Calculated properties

## bare rutile SnO2(110), surface Sn atom (bonded to 5 O, and to N of the adsorbate; 1.3 Å below the adsorbate-free surface's top heavy atom) beside reacted HfCp(NMe2)3 (split into C9H17HfN2 (on O) and C2H6N (on Sn)), coverage 0.78 per nm²
r2SCAN ΔSCF on r2SCAN+rVV10 geometries results
remark: its lab check passed, but had no case like this; other products may be lower
Sn 3d5/2 CLS relative to the substrate component: -0.24 eV
ΔBE_initial(Sn 3d5/2) vs. substrate peak: -0.15 eV
screening component of the substrate-referenced tin 3d5/2 binding-energy shift: -0.09 eV

## rutile GeO2 (space group P42/mnm), Ta on Ge's site, net spin 0 μB at charge +1 and 1 μB at charge 0
DD-r2SCAN results
remark: such values missed their lab check
reorganization energy in charge state +1, from the optimized geometry of charge state 0: 0.84 eV
HR factor, q = +1, starting at the q = 0 geometry: 12
effective mode energy in charge state +1, one-dimensional +1/0 configuration coordinate: 62 meV
reorganization energy in charge state 0, from the optimized geometry of charge state +1: 0.82 eV
HR factor, q = 0, starting at the q = +1 geometry: 12
effective mode energy in charge state 0, one-dimensional +1/0 configuration coordinate: 61 meV

## m-HfO2, substitutional niobium impurity at the hafnium site adjacent to fluorine at an interstitial site, charge -2, spin 1, about C1 symmetry, nucleus: Hf with 7 O at 2.07 to 2.23 Å, 3.47 Å from the atom with the most spin
DD-PBE0 on HSE06 geometries results
remark: hardly checked against measurements for such a metal; the isotropic part lacks core polarization
isotropic component of the ¹⁷⁷Hf hyperfine tensor: 6.33 MHz
¹⁷⁷Hf dipolar HFC A_dip (A∥ = A_iso + 2A_dip): 0.22 MHz

## AlN, substitutional boron impurity at the aluminum site adjacent to a vacant aluminum site, net charge -1, spin quantum number 1, approx. C1 local symmetry
DD-PBE0 on HSE06 geometries results
total aluminum spin population: 0.01 electrons
total boron spin population: -0.01 electrons
total nitrogen spin population: 2.00 electrons

## hydroxylated β-Ga2O3(010) (5.8 terminal OH/nm², 5.8 bridging OH/nm²), surface O atom (bonded to H and Ga, and to Zr of the adsorbate; 0.3 Å below the adsorbate-free surface's top heavy atom) beside the adsorbed product of the step O-H* + Zr(NMe2)4 → O-Zr(NMe2)3* + HNMe2, θ = 0.73 nm⁻²
r2SCAN+rVV10 results
remark: the product may have lower forms
d_O-H: 0.96 Å
d_O-Ga: 1.87 Å
r(O_surf–Zr_ads): 2.17 Å

## AuAl2 (space group Fm-3m), Sn migration by the vacancy mechanism, on Al's site, paired with a vacancy of Al
optB86b-vdW on r2SCAN geometries results
remark: not checked against measurements; activation energies built on it missed their lab check
migration barrier in all three dimensions: 0.92 eV
maximum saddle-point energy of the dopant-moving jumps, with the lowest dopant–vacancy pair as zero: 0.84 eV

## the aqueous cleavage of the Ge-Si bond of Ge(SiH3)(OH)2-SiH3 (a cluster model of SiGe) by OH⁻, no further explicit waters, etchant at 1 mol/L, associative path
ωB97M-V/C-PCM//B3LYP-D4 results
remark: this method missed its lab check; with so few waters the separated reactants lie too high, so the etchant seems too reactive
Gibbs free energy of the reactant complex relative to the separated reactants at 25 °C: -44.2 kJ mol⁻¹
free energy of TS1 (Ge–O formation with H transfer) relative to the isolated reactants at 25 °C: -16.5 kJ mol⁻¹
ΔG for forming the first intermediate, an adduct, from the separate reactants at 25 °C: -43.6 kJ mol⁻¹
G(TS2) − G(separated reactants) for the Ge–Si bond-breaking step at 25 °C: -20.1 kJ mol⁻¹
ΔG of the second intermediate vs. separated reactants (bond broken, new group bound to the center, 25 °C): -22.8 kJ mol⁻¹
TS3 free energy referenced to the free reactants (H transfer, 25 °C): -0.9 kJ mol⁻¹

## amorphous Ga-Zn mixed oxide with a molar Ga-to-Zn ratio of 1:1, O atom (bonded to 1 Ga and 3 Zn at 1.87 to 2.21 Å), defect-free, melt-quenched sample 5
LAK on r2SCAN geometries results
remark: such values missed their lab check; a learned potential made the glass
C_Q (e²qQ/h) of ¹⁷O: -3.07 MHz